{"formula": "methylated amorphous SiO2 (a model of SiOCH), with 2.8 Si-CH3 and 1.4 OH per nm²", "case": "reaction O-H* + Ta(NtBu)(NMe2)3 → O-Ta(NHtBu)(NMe2)3* (Ta(NtBu)(NMe2)3 = (tert-butylimido)tris(dimethylamido)tantalum), 1.45 nm² cell, gas at 10 Pa", "xc": "transition-state theory on HSE06-D3(BJ)//r²SCAN+rVV10", "remark": "r2SCAN+rVV10 missed its lab check on sticking probabilities; one patch of a glass that a learned potential made; the slab may have a lower form; with estimated vibrations", "log10 k_fwd (k_fwd in s⁻¹, adsorbed reactant) at 250 °C": 10.2}
{"formula": "bare Ru(0001) slab", "case": "reaction [C3H8N]* + HfCp(NMe2)3 → NMe2* + [C3H8N]Hf(C5H5)(NMe2)2* (HfCp(NMe2)3 = (cyclopentadienyl)tris(dimethylamido)hafnium) at a full inhibitor layer of trimethylamine (bound by NMe3 → C3H8N* + ½ H2; 3.2 per nm²), 1.57 nm² cell, gas at 10 Pa", "xc": "transition-state theory on rev-vdW-DF2//r²SCAN+rVV10", "remark": "not checked against measurements; an unconfirmed saddle; with estimated vibrations", "log10 k_fwd (k_fwd in s⁻¹, adsorbed reactant) at 250 °C": -14.6}
{"formula": "amorphous Si₃N₄ film surface with NH₂ and NH site densities of 4.3 and 4.3 nm⁻², respectively", "case": "reaction [C4H7O2]* + Hf(NMe2)4 → NMe2* + [C4H7O2]Hf(NMe2)3 (Hf(NMe2)4 = tetrakis(dimethylamido)hafnium) at a full inhibitor layer of butanoic acid (bound by nPrCOOH + NH2* → C4H7O2* + NH3; 4.3 per nm²), less one molecule per cell,, 1.16 nm² cell, gas at 10 Pa", "xc": "transition-state theory on optB88-vdW//r²SCAN+rVV10", "remark": "not checked against measurements; a higher saddle may lie on the way; its edge-sharing tetrahedra may be unusually reactive; one patch of a glass that a learned potential made; the slab has a lower form; with estimated vibrations", "log10 k_fwd (k_fwd in s⁻¹, adsorbed reactant) at 250 °C": -19.6}
{"formula": "bare W(110) slab", "case": "reaction SiMe3Cl → SiC3H9* + Cl* (SiMe3Cl = chlorotrimethylsilane), 1.13 nm² cell, gas at 10 Pa", "xc": "transition-state theory on rev-vdW-DF2//r²SCAN+rVV10", "remark": "this method missed its lab check on sticking probabilities; with estimated vibrations", "log10 k_fwd (k_fwd in s⁻¹, adsorbed reactant) at 250 °C": 7.4}
{"formula": "non-crystalline Ta₂O₅ with 4.7 surface OH groups per square nanometer", "case": "reaction MoCl5 → MoCl4* + Cl* at a full inhibitor layer of acetic acid (bound by AcOH + OH* → C2H3O2* + H2O; 3.9 per nm²), less one molecule per cell,, 1.27 nm² cell, gas at 10 Pa", "xc": "transition-state theory on rev-vdW-DF2//r²SCAN+rVV10", "remark": "not checked against measurements; one patch of a glass that a learned potential made; the slab has a lower form; with estimated vibrations", "log10 k_fwd (k_fwd in s⁻¹, adsorbed reactant) at 400 °C": 6.0}
{"formula": "non-crystalline HfO₂ with 6.7 surface OH groups per square nanometer", "case": "reaction O-H* + HfCp(NMe2)3 → O-Hf(C5H5)(NMe2)2* + HNMe2 (HfCp(NMe2)3 = (cyclopentadienyl)tris(dimethylamido)hafnium) at a full inhibitor layer of butyl(dimethylamino)dimethylsilane (bound by SiMe2(nBu)(NMe2) + H* → SiC6H15* + C2H7N; 2.5 per nm²), 1.19 nm² cell, gas at 10 Pa", "xc": "transition-state theory on ωB97M-V//r²SCAN+rVV10", "remark": "not checked against measurements; from a constrained structure, not a true saddle; one patch of a glass that a learned potential made; with estimated vibrations", "log10 k_fwd (k_fwd in s⁻¹, adsorbed reactant) at 250 °C": -52.3}
{"formula": "non-crystalline Al₂O₃ with 7.2 surface OH groups per square nanometer", "case": "reaction O-H* + Mo(PhEt)2 → O-Mo(PhEt)(PhEt·H)* (Mo(PhEt)2 = bis(ethylbenzene)molybdenum) at a full inhibitor layer of acetylacetone (enol) (bound by Hacac + OH* → C5H7O2* + H2O; 3.6 per nm²), less one molecule per cell,, 1.11 nm² cell, gas at 10 Pa", "xc": "transition-state theory on HSE06-D3(BJ)//r²SCAN+rVV10", "remark": "not checked against measurements; a lower path may exist; an unconfirmed saddle; crowded by its periodic images; one patch of a glass that a learned potential made; the slab has a lower form; with estimated vibrations", "log10 k_fwd (k_fwd in s⁻¹, adsorbed reactant) at 250 °C": -19.8}
{"formula": "bare Cu(111) slab", "case": "reaction Hf(NEtMe)4 → Hf(NEtMe)3* + NEtMe* (Hf(NEtMe)4 = tetrakis(ethylmethylamido)hafnium), 1.48 nm² cell, gas at 10 Pa", "xc": "transition-state theory on optB88-vdW//r²SCAN+rVV10", "remark": "r2SCAN+rVV10 missed its lab check on sticking probabilities", "log10 k_fwd (k_fwd in s⁻¹, adsorbed reactant) at 250 °C": 8.1}
{"formula": "bare Mo(110) slab", "case": "reaction Hf(NMe2)4 → Hf(NMe2)3* + NMe2* (Hf(NMe2)4 = tetrakis(dimethylamido)hafnium) at a full inhibitor layer of butylphosphonic acid (bound by BuPO3H2 → PC4H10O3* + ½ H2; 5.9 per nm²), less one molecule per cell,, 1.54 nm² cell, gas at 10 Pa", "xc": "transition-state theory on optB88-vdW//r²SCAN+rVV10", "remark": "not checked against measurements; a structure isn't fully relaxed; a surface atom is drawn up, over an unknown barrier; from a constrained structure, not a true saddle; the inhibitors move aside, over an unknown barrier; the reference layer relaxed to a lower form; with estimated vibrations", "log10 k_fwd (k_fwd in s⁻¹, adsorbed reactant) at 250 °C": -80.4}
{"formula": "amorphous MoO3 with 4.1 OH per nm² (a model of molybdenum's native oxide)", "case": "reaction O-H* + MoO2Cl2 → O-MoOCl2(OH)*, 1.46 nm² cell, gas at 10 Pa", "xc": "transition-state theory on optB88-vdW//r²SCAN+rVV10", "remark": "r2SCAN+rVV10 missed its lab check on sticking probabilities; an approximate top, which may be no true saddle; one patch of a glass that a learned potential made; with estimated vibrations", "log10 k_fwd (k_fwd in s⁻¹, adsorbed reactant) at 250 °C": 7.8}